First-principles data

At the GGA-PBE level, a (10-10)-oriented wurtzite AlP surface (P63mc) (film thickness 10.0 Å) shows an EA of 3.9 eV. At the PBE+D3(BJ) level, a two-dimensional (2D) nanosheet of 3R-MoSe2 (4-layer slab) (remark: doubtful) shows an EA of 4.0 eV. According to vdW-DF-cx, a two-dimensional (2D) nanosheet of BeSiCS (remark: doubtful) has an EA of 4.5 eV. At the r2SCAN meta-GGA level, a two-dimensional (2D) nanosheet of Sb2SeTe2 (remark: doubtful) shows an EA of 4.6 eV. According to HSE06@PBE, a (110)-oriented RhTaO4 surface (I41md) (film thickness 4.7 Å) has an EA of 5.6 eV. At the PBE+D3(BJ) level, the (110) surface of Na2S (Fm-3m) (15.8 Å film) shows an EA of 2.3 eV. According to GGA-PBEsol, a two-dimensional (2D) nanosheet of B6PN5 has an EA of 2.1 eV. At the PBE+D4 level, a (11-20)-oriented ordered AlP0.5As0.5 surface (R3m) (film thickness 3.9 Å) shows an EA of 3.8 eV. According to HSE06@PBE, a (10-10)-oriented InAlS3 surface (P63/mmc) (film thickness 10.2 Å) has an EA of 4.4 eV. Experiment gives GaSe (phase not stated) an electron affinity of 3.35 eV. According to r2SCAN+D3(BJ), a sheet of γ-GaSe (R3m) (1 layer) has an EA of 3.5 eV. According to GGA-PBE, the (11-20) surface of CdHgSeTe (P3m1) (11.4 Å film) has an EA of 4.4 eV. At the GGA-PBE level, a (11-20)-oriented GeSiCSn surface (R3m) (film thickness 3.7 Å) shows an EA of 3.9 eV. At the DFT-LDA level, a (010)-oriented KYC4 surface (C2/m) (film thickness 3.9 Å) shows an EA of 3.2 eV. According to r2SCAN+D3(BJ), a (11-20)-oriented B4 MgSe surface (film thickness 8.4 Å) has an EA of 3.0 eV. At the GGA-PBEsol level, a (11-20)-oriented YAlO3 surface (R-3c) (film thickness 5.3 Å) shows an EA of 2.4 eV. According to PBE+D3, the (010) surface of Ge7C (Cm) (7.6 Å film) has an EA of 4.5 eV.